Computed values

r²SCAN gives the (103) surface of MnCo5Ga4 (P4/mmm) a γ_surf of 1.9 J/m². r2SCAN+rVV10 gives the (213) surface of CuPN2 (I-42d) (remark: may be polar) a γ_surf of 1.9 J/m². r²SCAN predicts that the (110) surface plane of Rb5O2F (Cmcm) has a γ_surf of 0.1 J/m². r2SCAN+rVV10 predicts that the (110) surface of Nb2Ru6B (Fm-3m) has a γ_surf of 3.3 J/m². r2SCAN+rVV10 predicts that the (10-2) surface of Pd3AgBi (P21/m) has a γ_surf of 1.4 J/m². r2SCAN+rVV10 gives the (110) surface plane of Cs2SiSe4 (C2/m) a γ_surf of 0.2 J/m². r²SCAN predicts that the (111) surface plane of MgF2 (Pbcn) has a γ_surf of 0.8 J/m². r²SCAN predicts that the (20-1) surface plane of In2V2O7 (C2/m) has a γ_surf of 0.9 J/m². r²SCAN gives the (114) surface plane of ordered Mg0.5Cd0.25Zn0.25Se (I-42m) a γ_surf of 0.6 J/m². r²SCAN predicts that the (001) surface of V4Si2C (Pbam) has a γ_surf of 2.8 J/m². r²SCAN predicts that the (21-31) surface of Ca3CrS5 (P63/mcm) (remark: perhaps lowered by a distortion) has a γ_surf of 0.6 J/m². r2SCAN+rVV10 predicts that the (110) surface of Cs2AgBiCl6 double perovskite (Fm-3m) has a γ_surf of 0.3 J/m². r²SCAN gives the (01-18) surface plane of Ti4CN3 (R-3m) a γ_surf of 1.6 J/m². r2SCAN+rVV10 gives the (001) surface plane of AgCuHgSiS4 (I-4) a γ_surf of 0.5 J/m². r²SCAN gives the (201) surface plane of ZrFe3Si2 (C2/m) a γ_surf of 2.0 J/m². r²SCAN gives the (001) surface of V2NiGa (Immm) a γ_surf of 2.5 J/m².